Task: estimate the MEAM (force field) result for a NiCu5(110) slab in C2/m (9.8 Å film).
Answer: surface energy 1.47 J/m2

Task: estimate the PBE result for a CoNiAl2(110) slab in P4/mmm (8.0 Å film) (remark: doubtful: it includes the strain energy of another functional's geometry).
Answer: surface energy 1.75 J/m2

In experiments on Mo (Im-3m), the mean surface energy is 1.96 J/m² (solid-vapor, at the melting point).
Task: estimate the PBE result for a Mo(111) slab (6.4 Å film).
Answer: surface energy 3.12 J/m2

Task: estimate the PBEsol result for a chalcopyrite AgInS2(110) slab (8.2 Å film).
Answer: surface energy 0.41 J/m2

Task: estimate the vdW-DF result for a WFe2Al(110) slab in Fm-3m (8.3 Å film) (remark: not the ground state; doubtful: it includes the strain energy of another functional's geometry).
Answer: surface energy 2.31 J/m2

Task: estimate the LDA result for the (001) surface of rock-salt LuBi in Fm-3m (12.5 Å film) (remark: doubtful: it includes the strain energy of another functional's geometry).
Answer: surface energy 0.69 J/m2

Q: What does PET-OMAD-S (machine-learned potential) give for a C4Si(10-11) slab in R-3m (7.1 Å film)?
A: The surface energy is 1.89 J/m2.

Q: What does EAM (force field) give for the (010) surface of TaW in Cmmm (9.2 Å film)?
A: The surface energy is 2.26 J/m2.

Task: estimate the PBEsol+D3 result for the (010) surface of LiBC5 in Amm2 (11.5 Å film) (remark: doubtful: it includes the strain energy of another functional's geometry).
Answer: surface energy 3.79 J/m2

Q: What does vdW-DF2 give for a B1 PbTe(110) slab (11.5 Å film) (remark: doubtful: it includes the strain energy of another functional's geometry)?
A: The surface energy is 0.35 J/m2.

Task: estimate the r²SCAN result for the (100) surface of In2AlP2Sb in I4mm (7.4 Å film).
Answer: surface energy 0.38 J/m2

Task: estimate the SevenNet-0 (machine-learned potential) result for the (11-20) surface of Ga3Al2Sb5 in R3m (4.4 Å film).
Answer: surface energy 0.32 J/m2